Calculations on Ru_Rh in YRh2Zn3 (#191) (1 out of 12) with r2SCAN yield a lattice constant a of 5.247 Å, a lattice constant c of 4.150 Å, a mean distance from the doped site to its 6 nearest neighbours of 2.574 Å and a change in volume per atom of 0.007 %.
With r2SCAN, we obtain for Al_Sn in Pd7Sn (#225) (1 out of 4) a lattice constant a of 7.886 Å, a mean distance from the doped site to its 12 nearest neighbours of 2.739 Å and a change in volume per atom of -1.253 %.
With r2SCAN, we obtain for Pt3Ag (#139) a lattice constant a of 3.965 Å and a lattice constant c of 7.958 Å.
Calculations on Cs2Hg3I8 (#8) with r2SCAN yield a lattice constant a of 7.518 Å, a lattice constant b of 22.34 Å and a lattice constant c of 7.913 Å.